{"formula": "Ge-H cleavage, GeH2(GeH3)-H cluster for Ge, OH⁻ with N(CH3)4⁺, aqueous", "case": "1 M pre-complexed etchant, +3 explicit H2O, direct reaction, no adduct formed", "xc": "ωB97M-V/SMD//B3LYP-D4", "remark": "this method missed its lab check; no saddle was found, so a constrained structure stands in for it", "E(TS1) − E(separated reactants), Ge–O made and Ge–H broken [kJ mol⁻¹]": 72.7}
{"formula": "the aqueous cleavage of the Si-C bond of SiF3-CH=CH2 (a cluster model of a low-k film, as made or after a plasma) by F⁻", "case": "3 further explicit waters, etchant at 1 mol/L, associative path", "xc": "ωB97M-V/SMD//B3LYP-D4", "remark": "this method missed its lab check; no saddle was found, so a constrained structure stands in for it", "ΔE_elec of TS1 (Si-F formation) vs. separated reactants [kJ mol⁻¹]": -24.1}
{"formula": "aqueous-phase oxidation of Ge(SiH3)(OH)F-SiH3 (a cluster representing SiGe) at the Ge-Si bond by the HO2⁻ ion", "case": "reactants plus 3 explicit H2O, etchant conc. 1 M, multistep oxidative route", "xc": "ωB97M-V/SMD//B3LYP-D4", "remark": "this method missed its lab check; no saddle was found, so a constrained structure stands in for it", "ΔE_elec of TS1 (Si-O formation) vs. separated reactants [kJ mol⁻¹]": -45.2, "electronic energy of the germanium–silicon bond cleavage transition state (TS2) referenced to the infinitely separated reactants [kJ mol⁻¹]": -60.5}
{"formula": "breaking of the Si-N bond in a cluster model of SiCN, Si(CH3)2(NH2)-NHSiH3, by H3PO4 with H3O⁺ participation in the aqueous phase", "case": "extra explicit H2O: 3, etchant: 1 mol/L, preassociated, mechanism: associative", "xc": "ωB97M-V/SMD//B3LYP-D4", "remark": "this method missed its lab check; the vibrations don't confirm a saddle", "ΔE_elec of TS1 (Si-O formation) vs. separated reactants [kJ mol⁻¹]": -95.4}
{"formula": "aqueous GaCl2(H2O)-AsH2 + OH⁻ reaction (Ga–As cleavage, GaAs cluster model)", "case": "hydrolysis reaction, 3 additional explicit waters, etchant concentration 1 mol/L", "xc": "ωB97M-V/SMD//B3LYP-D4", "remark": "this method missed its lab check; includes the metal's uptake of water; the metal may hold too few waters", "E(TS1) − E(separated reactants), Ga–O made and Ga–As broken [kJ mol⁻¹]": -27.2}
{"formula": "aqueous cleavage of the Si-N bond of Si(SiH3)(NH2)2-NHSiH3 (a cluster model of silicon-rich nitride) by HF with H3O⁺", "case": "extra explicit H2O: 3, etchant: 1 mol/L, preassociated, mechanism: associative", "xc": "ωB97M-V/SMD//B3LYP-D4", "remark": "this method missed its lab check", "ΔE_elec of TS1 (Si-O formation) vs. separated reactants [kJ mol⁻¹]": -100.3, "electronic energy change from the separated reactants to the first intermediate (adduct) [kJ mol⁻¹]": -127.9, "electronic energy change from the isolated reactants to transition state 2 (2 transfers of hydrogen) [kJ mol⁻¹]": -113.6, "electronic energy of the third transition state relative to the separated reactants (Si-F forms and 2 H transfers) [kJ/mol]": -124.6}
{"formula": "Si-H bond scission in Si(SiH3)F2-H by OH⁻ and N(CH3)4⁺ in aqueous solution (model of silicon)", "case": "extra explicit H2O: 3, etchant: 1 mol/L, preassociated, mechanism: associative", "xc": "ωB97M-V/SMD//B3LYP-D4", "remark": "this method missed its lab check; no saddle was found, so a constrained structure stands in for it", "electronic energy of TS1 (Si–O bond formation and H transfer) relative to the separated reactants [kJ mol⁻¹]": -24.8, "electronic energy of the silicon–hydrogen bond cleavage transition state (TS2) referenced to the infinitely separated reactants [kJ mol⁻¹]": -51.0}
{"formula": "GeH2(GeH3)-GeH3 + F⁻ reaction in water (Ge-Ge cleavage, Ge cluster model)", "case": "4 more waters included explicitly, 1 mol dm⁻³ etchant, proceeds directly with no adduct", "xc": "ωB97M-V/SMD//B3LYP-D4", "remark": "this method missed its lab check; no saddle was found, so a constrained structure stands in for it", "electronic energy of the first transition state relative to the separated reactants (Ge-F forms and Ge-Ge breaks) [kJ/mol]": 89.5, "ΔE‡_elec (separated reactants → TS2, Ge–O bond formation) [kJ mol⁻¹]": 86.8}